DFT results

## Mn3Ba4O10 (No. 64)
r2SCAN+U results
Ba 5p orbital occupancy per atom: 5.9
centre of gravity of the occupied Ba 5p states with respect to the top of the valence band: -10.57 eV
Mn 3d orbital occupancy per atom: 4.8
centre of gravity of the occupied Mn 3d states with respect to the top of the valence band: -3.58 eV
O 2p orbital occupancy per atom: 5.1
centre of gravity of the occupied O 2p states with respect to the top of the valence band: -2.05 eV